* the reaction CH3NCH* → CH3N* + CH* on Si-terminated ZrSi2(021) (axes c < a < b): r²SCAN+rVV10//rev-vdW-DF2 (remark: the same calculation in rev-vdW-DF2 missed its lab check) energy barrier for the surface reaction from the adsorbed initial state 1.01 eV
* deprotonation of aqueous [Fe(OH)3(H2O)3] to give [Fe(OH)4]⁻, 2 H2O and H⁺: ωB97M-V/SMD//B3LYP-D4 with no outer waters and a literature proton hydration energy (remark: this method missed its lab check; the method's mean absolute error on like measurements is 4.1 log units) negative base-10 logarithm of the acid dissociation constant at 25 °C 0.9, ΔG° of reaction at 25 °C 5.4 kJ mol⁻¹
* cubic Al-Lu compound Al2Lu [Fd-3m], randomly distributed substitutional Al on Lu sites, 18% of Lu sites, equivalent to 5.9 per 100 total lattice sites, no thermal vibrations, isotropic average: r²SCAN + Kubo-Greenwood on PBEsol geometries (remark: not checked against measurements) residual electrical resistivity 63.4 μΩ-cm, ρ_res/c (c = defect concentration) 11 μΩ cm per % of sites
* gas-phase reaction Sb(NHMe)3 → SbH(NHMe)2 + HN=CH2: transition-state theory on ωB97M(2)//PBE0-D3(BJ) (remark: not checked against measurements) base-10 logarithm of the high-pressure limiting rate constant (in s⁻¹) at 200 °C -10.2, base-10 logarithm of the high-pressure limiting rate constant (in s⁻¹) at 300 °C -6.1, base-10 logarithm of the high-pressure limiting rate constant (in s⁻¹) at 400 °C -3.2
* polar orthorhombic (Pca21) HfO2 with Mo on 6.25% of the cation sites and compensating vacancies on 3.12% of the cation sites, stress-free, one quasi-random Hf29Mo2O64 cell: r2SCAN meta-GGA (remark: not checked against measurements) average ion-clamped dielectric constant ε∞ 4.91
* single gas-phase pair of neutral B and Ag atoms, minimum-energy electronic state among those found: scalar-relativistic r²SCAN highest occupied orbital eigenvalue εH at 1.5 Å -4.82 eV, highest occupied orbital eigenvalue εH at 1.6 Å -4.85 eV, highest occupied orbital eigenvalue εH at 1.8 Å -4.88 eV
* gas-phase dissociative electron attachment e⁻ + TiCl4(NCMe) → TiCl3(NCMe)⁻ + Cl, NCMe: acetonitrile: r²SCAN-D4//ωB97X-D3(BJ) (remark: not checked against measurements) thermochemical threshold at 0 K 1.91 eV
* β-Ga2O3 [C2/m], Fe on Ga's site, octahedral Ga site, charge +2, 3 unpaired electrons: HSE06 hybrid DFT on-site IFC of Fe (softest axis) 24.6 eV/Å², Fe self-force constant in the principal direction of intermediate stiffness 28.7 eV/Å², on-site force constant of Fe along the stiffest direction 30.0 eV/Å²
* diamond cubic Si [Fd-3m], Cu on Si's site, charge 0, spin 1/2, about Cs symmetry, nucleus: Si with 4 Si at 2.36 to 2.37 Å, 3.87 Å from the atom with the most spin, mean of 2 alike: DD-PBE0 on HSE06 geometries (remark: not the lowest state that a search found; not HSE06's ground state; may be spin-contaminated; sensitive to the k-mesh) integrated spin magnetization in the atom's Voronoi volume 0.019 electrons
* a-InGaZnO4, reaction Ga-O + HF → Ga-F + H-O of one molecule with one Ga-O bond, at a single typical bond 1.84 Å long, where the attacked gallium has 4 Ga–O bonds and the leaving oxygen has 2 O–Ga and 2 O–In bonds, the reacting one at 104°, 121° and 135° to the others: r²SCAN on r²SCAN+rVV10 geometries (remark: the same calculation in r2SCAN+rVV10 missed its lab check on reaction energies; a learned potential made the glass; other bonds change too; the search is unsure in glasses with a metal; the molecule falls apart with no barrier; the attacked bond doesn't fully break) product-state energy with the free molecule plus empty glass as the zero of energy (negative = more stable) -0.27 eV
* hydroxylated α-cristobalite SiO2(101) (single silanols, 4.9 OH/nm²), O atom (in Cl3H2HfO3Ti; bonded to H and Hf; accepting an H bond from O) of the adsorbed product of the step Hf-O-H* + TiCl4 → Hf-O-TiCl3* + HCl (earlier: HfCl4 binds at O-H and loses Cl as HCl, then H2O replaces the grafted group's Cl with OH, releasing HCl (three times)), surface coverage 0.61 nm⁻²: r²SCAN on r²SCAN+rVV10 geometries (remark: the product may have lower forms) Q_Bader of O (ground state) -1.28 e, net Bader charge of the core-ionized oxygen atom, core-hole charge included -0.85 e, adsorbate's uptake of Bader electrons in response to core ionisation (overstates the charge transfer) 0.16
* a-InGaO (In:Ga = 1:5), Ga atom (bonded to 5 O at 1.87 to 2.03 Å), quenched structure 2, no defects: r2SCAN meta-GGA (remark: such values missed their lab check; a learned potential made the glass) nuclear quadrupole coupling constant C_Q of ⁷¹Ga 9.0 MHz, quadrupolar asymmetry 0.41
* gas-phase reaction WEt6 → WHEt5 + C2H4: ωB97M-V//PBE0-D3(BJ) (remark: not checked against measurements) enthalpy of reaction at 298 K 66.5 kJ mol⁻¹, ΔG_rxn at 298 K and 1 bar 13 kJ mol⁻¹, ΔG_rxn at 500 K and 1 bar -23 kJ mol⁻¹, ΔG_rxn at 700 K and 1 bar -57 kJ mol⁻¹
* gas-phase dissociative electron attachment e⁻ + Sb(SiMe3) → Sb⁻ + SiMe3: ωB97M-V//ωB97X-D3(BJ) (remark: not checked against measurements) thermochemical threshold at 0 K 1.33 eV
* wurtzite-structure AlN containing 16.7 at.% zinc and 16.7 at.% zirconium relative to total cations, (0001) film, -2% biaxial strain, one Al32Zn8Zr8N48 SQS: r²SCAN+rVV10 effective CN of Al 4.0, mean Al bond length 1.883 Å, effective CN of Zn 3.9, mean Zn bond length 2.019 Å, effective CN of Zr 3.9, mean Zr bond length 2.049 Å
* initially clean monoclinic HfO2(-111) with 1.5 O atoms per nm² replaced by S, simulation cell with a 1.31 nm² cross-section parallel to the surface: r²SCAN+rVV10 (remark: from a provisional projection) mean ICOHP per S-Hf bond, added S with 3 Hf neighbors -3.78 eV, mean S-Hf bond order (ICOBI) for added S bonded to 3 Hf 0.65